SevenNet-0 (machine-learned potential) run on MgSiN2 (space group R3m), +1.5% biaxial strain in the (0001) plane finished: lowest optical phonon at the zone centre (negative if imaginary) = 209.4 cm⁻¹
DFT-PBE run on YLiSeTe (space group No. 156) finished: lowest optical phonon at the zone centre (negative if imaginary) = 88.66 cm⁻¹
DFT-PBEsol run on YGaAl2N4 (space group P3m1) finished: lowest optical phonon at the zone centre (negative if imaginary) = 62.38 cm⁻¹, mean electronic relative permittivity = 6.081, long-wavelength refractive index (mean over directions) = 2.466, birefringence (extraordinary less ordinary index) = -0.110
DFT (LDA) run on 2H-copper indium oxide (space group No. 194) finished: lowest optical phonon at the zone centre (negative if imaginary) = 37.20 cm⁻¹
PET-OMat-S (machine-learned potential) run on TiSiC₂ (space group No. 156) finished: lowest optical phonon at the zone centre (negative if imaginary) = 97.47 cm⁻¹
PET-OMat-S (machine-learned potential) run on Zr₅HfO₆ (space group No. 174) finished: lowest optical phonon at the zone centre (negative if imaginary) = 148.3 cm⁻¹
PET-OMAD-S+D3(BJ) (machine-learned potential) run on ordered SnS₀.₇₅Se₁.₂₅ (space group No. 8) finished: lowest optical phonon at the zone centre (negative if imaginary) = 38.66 cm⁻¹
DFT-PBEsol run on Y3Sc2InN6 (space group P2/m) finished: lowest optical phonon at the zone centre (negative if imaginary) = 91.38 cm⁻¹
DFT-r2SCAN run on ordered In₀.₅Al₀.₅Bi (space group No. 38) finished: lowest optical phonon at the zone centre (negative if imaginary) = 35.26 cm⁻¹
DFT-PBE run on Ga₂InAs₃ (space group No. 44), ε_[001] = +3%, uniaxial finished: lowest optical phonon at the zone centre (negative if imaginary) = 58.49 cm⁻¹
MACE-MPA-0 (machine-learned potential) run on YAlO₃ (yttrium orthoaluminate) (space group No. 74) finished: lowest optical phonon at the zone centre (negative if imaginary) = 91.13 cm⁻¹
PET-OMat-S (machine-learned potential) run on AlRuLa₂O₆ (space group No. 123) finished: lowest optical phonon at the zone centre (negative if imaginary) = -72.67 cm⁻¹
DFT-r2SCAN run on Mo₂W (space group No. 164), +3.6% biaxial strain parallel to (0001) finished: lowest optical phonon at the zone centre (negative if imaginary) = 158.7 cm⁻¹
DFT-PBE run on ordered Sc₀.₅In₀.₅N (space group No. 123), ε_[001] = -1.5%, uniaxial finished: lowest optical phonon at the zone centre (negative if imaginary) = 144.3 cm⁻¹
MACE-MPA-0 (machine-learned potential) run on ZnCdMgO₃ (space group No. 156) finished: lowest optical phonon at the zone centre (negative if imaginary) = 98.74 cm⁻¹
DFT-PBEsol run on ordered Hf₀.₅Zr₀.₅O₂ (space group No. 166), P = 4.5 GPa finished: lowest optical phonon at the zone centre (negative if imaginary) = 112.8 cm⁻¹
MACE-MPA-0 (machine-learned potential) run on ZrHfY₂O₇ (space group No. 8) finished: lowest optical phonon at the zone centre (negative if imaginary) = 69.85 cm⁻¹
PET-MAD-S 1.6 (machine-learned potential) run on Cd₃PtSe₃Te (space group No. 123) finished: lowest optical phonon at the zone centre (negative if imaginary) = -53.17 cm⁻¹
DFT-PBE run on WSe₃ (tungsten triselenide) (space group No. 129) (remark: doubtful: it relaxed to a cell whose proportions differ from the given one's by over 8%) finished: lowest optical phonon at the zone centre (negative if imaginary) = -75.68 cm⁻¹
CHGNet 0.3.0+D3(BJ) (machine-learned potential) run on ordered ZnS₀.₅Se₀.₅ (space group No. 115), +1.5% (001) biaxial strain, out-of-plane dimension fixed finished: lowest optical phonon at the zone centre (negative if imaginary) = 83.25 cm⁻¹
DFT-PBE run on LaH₃ (lanthanum trihydride) (space group No. 225), ε_[110] = -0.5%, uniaxial (remark: doubtful) finished: lowest optical phonon at the zone centre (negative if imaginary) = 251.1 cm⁻¹
PET-OMat-S (machine-learned potential) run on hexagonal tantalum diboride, -0.75% biaxial strain parallel to (0001) finished: lowest optical phonon at the zone centre (negative if imaginary) = 391.4 cm⁻¹
MACE-MPA-0 (machine-learned potential) run on ordered Ga₀.₆Al₀.₄Sb₀.₂As₀.₈ (space group No. 160) finished: lowest optical phonon at the zone centre (negative if imaginary) = 37.73 cm⁻¹
optB88-vdW run on Sb₂Te₃ (antimony(III) telluride) (space group No. 166), +2% biaxial strain parallel to (0001) finished: lowest optical phonon at the zone centre (negative if imaginary) = 19.84 cm⁻¹